Zr5Pt (space group Cmmm) was studied in r²SCAN, where its G equals 34.0 GPa, its Young's modulus of elasticity equals 92.7 GPa, its Poisson ratio (ν) equals 0.36, its calculated density equals 8.46 g cm⁻³, its incompressibility K equals 112 GPa and its universal anisotropy index A^U equals 1.1.

Within r²SCAN, Sn₃Zn₂Ba₃ (space group Cmcm) is found to have an average interband contribution to Im(ε) in the 800–2500 nm range of 16.

Within r²SCAN, Nb₂TaScC₄ (space group P2/m) is found to have a volume per atom of 11 Å3/atom.

Li₂O₂ (space group Cmce) was studied in r²SCAN, where its formation enthalpy equals -1.5 eV per atom. Experimentally, Li2O2 (P63/mmc) has a formation enthalpy of -634.3 kJ/mol (298.15 K).

Within r²SCAN, Na₉O₂Br₃ (space group P3̄m1) is found to have an effective mass of electrons in the (001) plane of 0.64 m₀ and an electron effective mass along c of 0.19 m₀.

WNa₄O₅ (space group P1̄) was studied in r2SCAN + SOC, where its energy separation of the spin-split valence bands equals 0.00 meV, its linear spin-splitting coefficient for holes equals 0.00 eV Å, its conduction-band spin splitting equals 0.00 meV and its coefficient α of the linear-in-k spin splitting in the conduction band equals 0.00 eV Å.

Within r2SCAN+rVV10, Ca7PoBr12 (space group R-3) is found to have a calculated band gap Eg of 4.1 eV.

BaBiAs (space group C2/m) was studied in r2SCAN+rVV10, where its resistivity × MFP, worst axis equals 111 ×10⁻¹⁶ Ω m².

Np₂SrK₂O₇ (space group I4/mmm) was studied in r²SCAN, where its effective mass of electrons in the (001) plane equals 1.6 m₀.

Within HSE06, ScMnZnS₄ (space group Imma) is found to have a calculated band gap Eg of 0.0 eV.

AlPuSiH (space group P6̄m2) was studied in r²SCAN, where its formation enthalpy equals -0.5 eV per atom.

MnCrAs₂ (space group Pmma) was studied in r²SCAN, where its As 4p PDOS per atom integrated over occupied states equals 3.9 and its barycentre of the filled part of the As 4p band referenced to the Fermi energy equals -3.48 eV.

Within r²SCAN, Nb₄C₂PS (space group P6̄m2) is found to have a 450 nm reflectance of 45 %, a 550 nm reflectance of 48 %, a 633 nm reflectance of 53 % and a 650 nm reflectance of 56 %.

Within r²SCAN, Sc4AuGaO (space group Cmcm) is found to have an O NQCC (absolute value) of 1.73 MHz and a max. NQR freq. (O) of 0.520 MHz.

TiUCdO₆ (space group P3̄1c) was studied in r2SCAN shifted to the HSE06 gap, where its photon energy at which the direct absorption coefficient reaches 1 μm⁻¹ equals 3.88 eV, its calculated absorption onset relative to the band gap equals 0.08 eV, its photon energy at which the direct absorption coefficient reaches 10 μm⁻¹ equals 4.57 eV, its direct contribution to the absorption coefficient at 589 nm equals 0.00 per μm and its ideal solar cell efficiency for a 0.5 μm thick absorber with direct absorption only equals 0.1 %.

Sr2CrMoO6 (space group C2/m) was studied in r2SCAN+U, where its mean local plus induced spin moment per Cr atom equals 3 μ_B and its mean local plus induced spin moment per Mo atom equals 1 μ_B.

Within r²SCAN, WCaSrBaO₆ (space group P1̄) is found to have an average QTAIM charge of Ba of 1.59 e, an average QTAIM charge of Sr of 1.65 e, an average QTAIM charge of Ca of 1.57 e, an average QTAIM charge of W of 3.14 e and an average QTAIM charge of O of -1.32 e.

ordered Y₃SbTe₁.₅S₀.₅ (space group C2/m) was studied in r2SCAN+rVV10, where its electric field gradient Vzz at Sb equals 2.11 ×10²¹ V/m², its EFG asymmetry parameter η at the Sb site equals 0.80, its Sb NQCC (absolute value) equals 27.7 MHz, its max. NQR freq. (Sb) equals 7.57 MHz, its electric field gradient Vzz at S equals -1.79 ×10²¹ V/m² and its EFG asymmetry parameter η at the S site equals 0.52.

Ga₃NiY₂ (space group Cm) was studied in r²SCAN, where its elastic stiffness constant C11 equals 159 GPa, its elastic stiffness constant C12 equals 56.3 GPa, its elastic stiffness constant C13 equals 38.5 GPa, its elastic stiffness constant C22 equals 164 GPa, its elastic stiffness constant C23 equals 70.0 GPa and its elastic stiffness constant C33 equals 152 GPa.

Within r2SCAN+rVV10, InBiTeS₂ (space group P2₁/m) is found to have a hole effective mass along a direction 15° from [101̄] of 0.53 m₀, a hole effective mass along a direction 6° from [101] of 0.70 m₀ and a hole mass along the b-axis of 1.2 m₀.

VO₂F (space group P1) was studied in r2SCAN shifted to the HSE06 gap, where its photon energy at which the direct absorption coefficient reaches 1 μm⁻¹ equals 3.26 eV, its calculated absorption onset relative to the band gap equals 0.10 eV, its photon energy at which the direct absorption coefficient reaches 10 μm⁻¹ equals 3.70 eV, its direct contribution to the absorption coefficient at 589 nm equals 0.00 per μm and its ideal solar cell efficiency for a 0.5 μm thick absorber with direct absorption only equals 2.4 %.

Within r2SCAN+rVV10, Sr4AsI5 (space group C2/m) is found to have a mean Bader basin volume V_Bader of Sr of 20.5 Å^3, a mean Bader basin volume V_Bader of As of 47.3 Å^3 and a mean Bader basin volume V_Bader of I of 55.2 Å^3.

NpHCl₅ (space group C2/c) was studied in r2SCAN+rVV10, where its energy above the convex hull equals 56 meV per atom, its cohesive energy per atom equals 3.66 eV per atom, its calculated density equals 3.79 g cm⁻³ and its formation energy E_f calculated with spin–orbit coupling (SOC) equals -1.682 eV per atom.

Within r²SCAN, Nb₂BaF₁₂ (space group P1) is found to have an electron density-of-states effective mass of 24 m₀, an effective density of states in the conduction band at 300 K of 2.9e+21 cm^-3, a spacing of the two lowest CBs of 0.05 eV, a hole effective mass mp* of 25 m₀, a hole density-of-states effective mass of 20 m₀ and an effective density of states in the valence band at 300 K of 2.2e+21 cm^-3.

Within r²SCAN, ordered Hf₀.₅ZrTi₀.₅Cu (space group P4mm) is found to have an unscreened free-carrier plasma energy ħω_p of 3.33 eV, a minimum unscreened plasma energy over polarizations of 2.68 eV, a lowest plasmon energy of 15.00 eV, a solar absorptance at zero transmittance of 39 %, a daylight transmission at 10 nm thickness of 18 % and a spectral width of the indefinite-permittivity range of 0.00 eV.

Within r²SCAN, AgCu₇ (space group Fm3̄m) is found to have an interband part of Im ε(ω) at a photon energy of 3 eV of 6.4 and an interband part of Im ε(ω) at a photon energy of 5 eV of 6.4.

Zn₆CuPd₅ (space group Cmmm) was studied in r²SCAN, where its plasma energy ħω_p equals 6.95 eV, its r.m.s. Fermi speed equals 10.8 ×10⁵ m/s, its ρλ equals 11.5 ×10⁻¹⁶ Ω m², its smallest principal plasma frequency equals 6.04 eV, its highest plasma frequency ωp in any direction equals 8.46 eV and its ρ × λ (best axis) equals 8.23 ×10⁻¹⁶ Ω m².

HfCu₄Te₄ (space group I4̄2m) was studied in r2SCAN+rVV10, where its minimum Cu–Te interatomic distance equals 2.57 angstrom and its minimum Hf–Te interatomic distance equals 2.72 angstrom.

Cu2NiGaS4 (space group I-42m) was studied in r²SCAN, where its volume per atom equals 18 Å3/atom.

Within r²SCAN, In₅Zr (space group Cm) is found to have a Zr 4d PDOS per atom integrated over occupied states of 3.2, a barycentre of the filled part of the Zr 4d band referenced to the Fermi energy of -1.66 eV, an In 5s PDOS per atom integrated over occupied states of 1.2, a barycentre of the filled part of the In 5s band referenced to the Fermi energy of -5.19 eV, an In 5p PDOS per atom integrated over occupied states of 1.9 and a barycentre of the filled part of the In 5p band referenced to the Fermi energy of -3.52 eV.

La₂SbS₅Br (space group Pnma) was studied in r²SCAN, where its calculated lowest direct bandgap including spin-orbit interaction equals 1.71 eV.

Within r²SCAN, Ir₇Ni (space group Fm3̄m) is found to have a volume per atom of 14 Å3/atom.